At the DFT (PBEsol) level, diffusion of the pair of substitutional P and a vacancy on Si sites along the coincidence interface of tetragonal MoSi2(110) with Ti-terminated TiN(111) (4:9 coincidence cell, rotation angle 0.1°, TiN strained by 0.9% and 0.6%) (remark: the same calculation in r2SCAN missed its lab check; an idealized interface) shows a migration barrier along [-111] of 2.09 eV, a migration energy in the plane, orthogonal to [-111] of 2.09 eV, a lowest-direction migration energy relative to bulk of 1.26 eV and a migration barrier in the easiest direction minus the bulk's, plus the segregation energy of -0.13 eV.

At the collision-limit rate theory on ωB97M-V//ωB97X-D3(BJ) level, the protolytic ligand substitution of YCl3(g) with (CH3)3CNH2(g) that produces Y((CH3)3CNH)Cl2(g) and releases HCl(g) (remark: this method missed its lab check on rates; no saddle was found, and the real rate may be far lower; the pair may be trapped as a complex) shows an upper-bound log₁₀[k_∞(100 °C)/(cm³ molec⁻¹ s⁻¹)] of -25.5, an upper-bound log₁₀[k_∞(200 °C)/(cm³ molec⁻¹ s⁻¹)] of -22.2, an upper-bound log₁₀[k_∞(300 °C)/(cm³ molec⁻¹ s⁻¹)] of -20.1 and an upper-bound log₁₀[k_∞(400 °C)/(cm³ molec⁻¹ s⁻¹)] of -18.6.

At the DFT-LDA level, rock-salt MgO with 2 Y in place of Mg and 1 vacant Mg site in a 16 f.u. cell (lowest-energy configuration found, zero stress, space group C2, pseudocubic axes with a ≤ b ≤ c) (remark: not checked against measurements) shows a unit-cell dimension a of 4.242 Å, a unit-cell dimension b of 4.276 Å, a lattice parameter c of 4.276 Å, a cell volume divided by the number of formula units of 19.39 Å3 and a max. cell-angle deviation from 90° of 0.5 °.

At the HSE06 hybrid DFT level, an As vacancy in the interfacial region of pseudomorphic In0.5Ga0.5P on GaAs(001) (2.1 Å from interface 1 on the GaAs side, site with 4 Ga neighbors) (remark: one site in one model; a metastable level; this method missed its lab check) shows a vertical transition level relative to the valence band maximum of GaAs, q = +1 → 0 of 1.22 eV, a relaxation energy after the vertical transition from charge +1 to 0 of 0.46 eV, a vertical transition level relative to the valence band maximum of GaAs, q = 0 → +1 of 0.37 eV, a relaxation energy after the vertical transition from charge 0 to +1 of 0.40 eV and a 1D configuration coordinate offset ΔQ, charge states +1/0 of 5.7 amu^½ Å.